- AsNaZn (P63/mmc): PET-OMAD-S (machine-learned potential) V/N 21.8 Å³ per atom
- Br2Cd3ClSb (Pm): DFT-PBEsol V/N 37.1 Å³ per atom
- AsCuPd (F-43m): RPA@r2SCAN ΔHf -0.10 eV/atom
- CHf2N2V2 (Imm2): PBEsol+DMFT max. long-lived d moment (PM state) 0.582 μ_B, instantaneous d-shell moment (maximum over sites) 1.919 μ_B, QP mass enhancement 1.518
- Bi4MgO8 (P-1), -1% biaxial strain in the (001) plane: r2SCAN+D3(BJ)-ATM energy relative to the unstrained structure 1.698 meV/atom, average in-plane normal stress (+ tensile, − compressive) -1.831 GPa
- CaCl4K2 (C2/m): MACE-MPA-0 (machine-learned potential) V/N 29.9 Å³ per atom
- AsIn4NSb2 (Cm): hybrid DFT (HSE06) electronic DOS in a window of about ±0.4 eV centered on the Fermi energy 0.086 states/eV per atom
- Ge2Si (P3m1): DFT (LDA) V/N 21.4 Å³ per atom
- Mg3S4Sn (P4/mmm), +3.6% shear strain between [100] and [001]: DFT (r2SCAN) electronic DOS in a window of about ±0.2 eV centered on the Fermi energy 0.018 states/eV per atom, energy relative to the unstrained structure 3.046 meV/atom, shearing stress (τ) 1.379 GPa
- FrBiN2 (Fd-3m), on the lattice of FrNbN2: LDA+SOC (remark: without LO-TO splitting) highest-frequency Γ mode without LO–TO splitting 1171 cm^-1
- AlNaS2 (R3m): PBEsol on HSE06 bands + spin-orbit coupling electron mobility averaged over all directions at room temperature 75.77 cm2/V·s, electron mobility perpendicular to the c axis at room temperature 92.83 cm2/V·s, electron mobility (∥ c, 300 K) 41.64 cm2/V·s
- LaIrH6 (R-3m), +2.4% biaxial strain in the (11-20) plane, other dimensions held: r2SCAN+D3(BJ) static relative permittivity 30.8